According to HISS, F_O at a singly Si-coordinated O dangling-bond site near the amorphous SiO2/1L-MoS2 interface (in the amorphous SiO2, 3.4 Å away from interface 2) (remark: one site in one model; not checked against measurements) has a passivation reaction energy (negative if exothermic) exchanging atoms with F2 molecules and O2 molecules (Fermi level at mid-gap of monolayer MoS2) of -3.87 eV.